Relaxed structures from a DFT study of the aqueous equilibrium [Ni(NH3)3(H2O)3]²⁺ ⇌ [Ni(NH3)3(OH)(H2O)2]⁺ + H⁺

They can include metastable forms and fragments. Learned potentials proposed many of the starting structures.

A dissolved species with 12 outer waters (34 H, 3 N, 1 Ni and 13 O atoms, charge +1, singlet), relaxed in B3LYP-D4 in a continuum of water:
51
pbc="F F F"
Ni 0.364 -0.411 0.761
N -0.375 -1.605 2.081
H 0.223 -2.386 2.354
H -1.258 -2.001 1.727
H -0.608 -1.079 2.937
N 2.038 -1.37 0.699
H 2.113 -2.156 1.348
H 2.799 -0.718 0.929
H 2.234 -1.738 -0.243
N -1.245 0.669 0.855
H -2.106 0.171 1.084
H -1.399 1.156 -0.03
H -1.106 1.384 1.581
O 0.964 0.82 -0.533
H 1.84 0.613 -0.905
O -0.719 0.149 -2.464
H -0.069 0.459 -1.762
H -0.864 0.907 -3.073
O -1.191 2.229 -4.248
H -1.763 2.921 -3.88
H -0.383 2.698 -4.51
O -3.053 -2.223 0.881
H -3.042 -1.773 -0.003
H -3.59 -3.02 0.764
O 0.375 -2.079 -3.533
H 0.504 -1.941 -4.483
H -0.042 -1.239 -3.201
O 1.73 2.65 1.201
H 1.823 3.518 0.782
H 1.388 2.03 0.482
O -3.034 -0.93 -1.52
H -3.667 -0.198 -1.471
H -2.189 -0.513 -1.832
O 2.691 -2.189 -2.129
H 3.243 -2.914 -2.455
H 1.872 -2.191 -2.692
O 4.102 1.049 0.976
H 4.032 0.843 0.02
H 3.355 1.662 1.139
O -1.394 0.237 4.278
H -1.035 1.05 3.865
H -2.241 0.051 3.813
O -0.242 2.539 3.104
H -0.696 3.394 3.121
H 0.488 2.639 2.441
O 3.613 0.33 -1.699
H 3.374 -0.593 -1.964
H 3.816 0.803 -2.519
O -3.743 -0.597 3.008
H -4.368 0.071 2.688
H -3.56 -1.174 2.227
